Calculated properties

crystal, method, remark, result, measured
1L SnSe₂ in contact with ZrC(100), r2SCAN+rVV10 with HSE06 band edges, "this method failed a lab check: a barrier's change between two contacts, against spectra", n-type Schottky barrier 0.00948 eV; p-type Schottky barrier 1.43 eV, -
P63/mcm Ti5Si3(10-10) on Pbca HfO2(010), r2SCAN+rVV10 with HSE06 band edges, this method failed a lab check: a barrier's change between two metals on one substrate, n-type Schottky barrier 0.943 eV; p-type Schottky barrier 5.07 eV, -
"Fm-3m Ir(100) on P-43m Cu3VSe4(100), fit 2", r2SCAN+rVV10 with HSE06 band edges, this method failed a lab check: a barrier's change between two metals on one substrate, n-type Schottky barrier 0.915 eV; p-type Schottky barrier 0.782 eV, -
TiAl₃(001)/cubic LaAlO₃(100) contact, r2SCAN+rVV10 with HSE06 band edges, this method failed a lab check: a barrier's change between two metals on one substrate, n-type Schottky barrier 0.863 eV; p-type Schottky barrier 4.01 eV, -
Pd₃Te₂(010)/ScAl₃C₃(0001) contact, r2SCAN+rVV10 with HSE06 band edges, this method failed a lab check: a barrier's change between two metals on one substrate, n-type Schottky barrier 0.793 eV; p-type Schottky barrier -0.0629 eV, -
Pm-3m ZrIr3(100) on Pnma Cs2S(001), r2SCAN+rVV10 with HSE06 band edges, this method failed a lab check: a barrier's change between two metals on one substrate, n-type Schottky barrier 1.29 eV; p-type Schottky barrier 1.93 eV, -
Ti₂AlC(0001)/Cu₂GeSe₃(010) contact, r2SCAN+rVV10 with HSE06 band edges, this method failed a lab check: a barrier's change between two metals on one substrate, n-type Schottky barrier -0.170 eV; p-type Schottky barrier 0.653 eV, -
MoSi₂ on CdZnTe₂(001), r2SCAN with HSE06 band edges, this method failed a lab check: a barrier's change between two contacts on one III–V crystal; this method failed a lab check: a barrier's change between two nitrides or other such compounds on Si or Ge, n-type Schottky barrier 0.726 eV; p-type Schottky barrier 0.750 eV, -
IrO₂(110)/Mg₂NF(001) contact, r2SCAN+rVV10 with HSE06 band edges, this method failed a lab check: a barrier's change between two metals on one substrate, n-type Schottky barrier 2.74 eV; p-type Schottky barrier 0.937 eV, -
Pt(111)/Nb₂O₅(100) contact, r2SCAN+rVV10 with HSE06 band edges, this method failed a lab check: a barrier's change between two metals on one substrate, n-type Schottky barrier 0.814 eV; p-type Schottky barrier 3.29 eV, -
CoSi(100)/CaCd₂P₂(0001) contact, r2SCAN+rVV10 with HSE06 band edges, this method failed a lab check: a barrier's change between two metals on one substrate, n-type Schottky barrier 1.00 eV; p-type Schottky barrier 0.616 eV, -
interface between a-HfO₂ and GaN, r2SCAN with hybrid band edges, a learned potential made the glass; this method failed a lab check: barrier for electrons, band offset CBM(HfO₂) − CBM(GaN) 2.06 eV, "the interface of GaN with HfO2: conduction band offset 1.7 eV (HfO2's edge is the higher, ALD HfO2, XPS)"
Mg(101̄0)/CuBS₂(101) contact, r2SCAN+rVV10 with HSE06 band edges, this method failed a lab check: a barrier's change between two metals on one substrate, n-type Schottky barrier 1.38 eV; p-type Schottky barrier 1.35 eV, -
NbTe₂(101̄)/InAs(110) contact, r2SCAN+rVV10 with HSE06 band edges, this method failed a lab check: a barrier's change between two metals on one substrate, n-type Schottky barrier -0.248 eV; p-type Schottky barrier 0.539 eV, -
Im-3m Nb(111) on P-3m1 BaMg2Bi2(0001), r2SCAN+rVV10 with HSE06 band edges, this method failed a lab check: a barrier's change between two metals on one substrate, n-type Schottky barrier 0.0914 eV, -
Pt(111)/NiBr₂(0001) contact, r2SCAN+rVV10 with HSE06 band edges, this method failed a lab check: a barrier's change between two metals on one substrate, n-type Schottky barrier 1.35 eV; p-type Schottky barrier 1.93 eV, -
Ni₃S₂(101̄1)/YN(100) contact, r2SCAN+rVV10 with HSE06 band edges, this method failed a lab check: a barrier's change between two metals on one substrate, n-type Schottky barrier 0.346 eV; p-type Schottky barrier 0.718 eV, -
1L α-In₂Se₃ (octahedral In down) in contact with NbS₂, r2SCAN+rVV10 with HSE06 band edges, "this method failed a lab check: a barrier's change between two contacts, against spectra", n-type Schottky barrier 0.742 eV; p-type Schottky barrier 0.796 eV, -
1L α-In₂Se₃ (octahedral In down) in contact with Ag(100), r2SCAN+rVV10 with HSE06 band edges, "this method failed a lab check: a barrier's change between two contacts, against spectra", n-type Schottky barrier -0.531 eV; p-type Schottky barrier 2.07 eV, -
Zr(0001)/KCl(001) interface, r2SCAN+rVV10 with HSE06 band edges, -, n-type Schottky barrier 1.81 eV, -
Co₂Si(001)/CsBr(110) contact, r2SCAN+rVV10 with HSE06 band edges, this method failed a lab check: a barrier's change between two metals on one substrate, n-type Schottky barrier 2.11 eV; p-type Schottky barrier 3.46 eV, -
LaSe(100)/InAs(100) contact, r2SCAN+rVV10 with HSE06 band edges, this method failed a lab check: a barrier's change between two metals on one substrate, n-type Schottky barrier -0.782 eV; p-type Schottky barrier 1.07 eV, -
Rh(111) on CdF2(110) (fluorite structure), r2SCAN+rVV10 with HSE06 band edges, -, n-type Schottky barrier 1.09 eV, -
Cs(110)/hexagonal MoTe₂(0001) contact, r2SCAN+rVV10 with HSE06 band edges, this method failed a lab check: a barrier's change between two metals on one substrate, n-type Schottky barrier 0.261 eV; p-type Schottky barrier 0.948 eV, -